Computed values

crystal; symmetry; case; theory; remark; result
Ti2CuGe; P4/mmm; -; r2SCAN+SOC; -; DOS near EF (about ±0.2 eV) 0.915 states/eV per atom
HfTiN2; Pmmn; -; HSE06; -; DOS near EF (about ±0.2 eV) 0.269 states/eV per atom
FeCo2PdN; P4/mmm; -; WC; -; "DOS near EF (about ±0.2 eV) 0.946 states/eV per atom; spin polarization near EF -63.56 %; highest spin magnetic moment among all atomic sites 2.646 Bohr magnetons"
orthorhombic AgAu5; Cmmm; +0.5% uniaxial strain along [010]; HSE06; -; DOS near EF (about ±0.2 eV) 0.224 states/eV per atom
orthorhombic Al2B3As3Sb2; Imm2; at 8 GPa; r²SCAN; doubtful: the k-mesh, or the interpolation on it, may be too coarse; DOS near EF (about ±0.2 eV) 0.166 states/eV per atom
RhNbO4; Cmmm; -; r²SCAN; -; DOS near EF (about ±0.2 eV) 0.142 states/eV per atom
tetragonal AlCuRh2; I4/mmm; on the lattice of Pt2CuAl; PBEsol+SOC; -; DOS near EF (about ±0.2 eV) 1.069 states/eV per atom
diamond cubic tin; -; +3% biaxial strain in the (001) plane; PBEsol+D3(BJ); -; "DOS near EF (about ±0.2 eV) 0.079 states/eV per atom; energy relative to the unstrained structure 11.01 meV atom⁻¹; average in-plane stress (tensile positive) 1.689 GPa"